When a neutral Tl monovacancy in Tl2Hg3Se4 (#15) (pure-element reservoirs, 36-atom supercell) is calculated with HSE06 (remark: doubtful: it includes the strain energy of another functional's geometry), the formation energy is 1.85 eV. We ran GGA-PBEsol on RbNaTlBi (#160) and found that its lowest optical phonon at the zone centre (negative if imaginary) is 49.08 cm⁻¹.